First-principles data

AlO3Sc in R32 | HSE06 | calculated band gap E_g 6.41 eV
Se2Ti in Pca2_1, at 2 GPa | PBEsol (remark: doubtful: it includes the strain energy of another functional's geometry) | relative enthalpy ΔH vs. the P42/nmc polymorph -177.7 meV atom⁻¹